Calculated properties

formula, symmetry, functional, modulus of rigidity [GPa], Young modulus [GPa]
BaIrSn, No. 129, r2SCAN+rVV10, 24, 61
MoFeSi, No. 63, r2SCAN+rVV10, 142, 356
Sr5Bi2Te2, R3, r2SCAN+rVV10, 21, 52
ordered In0.5Ga0.5As, No. 112, r2SCAN+rVV10, 36, 92
ScInAl2O6, No. 33, r²SCAN, 78, 203
LaInSb, No. 129, PBEsol, 14, 39
Pt3Sn5, No. 87, r²SCAN, 12, 35
Ga3Cl7 (trigallium heptachloride), No. 33, r2SCAN+rVV10, 6, 15
Cu2Cd4ZnInS8, No. 111, r²SCAN, 19, 53
Y2MgBe2Si2O10, No. 14, r²SCAN, 83, 204
ordered In2Se1.5S1.5, No. 109, r2SCAN+rVV10, 21, 55
TiV2MoO10, P21, r2SCAN+U, 31, 75
Hf3Ti3C5O, No. 8, r²SCAN, 185, 437
ZrTaCo4, No. 216, r²SCAN, 80, 212
TlO2, No. 139, r²SCAN, 16, 46
RbTaNb2O8, P1, r2SCAN+rVV10, 69, 179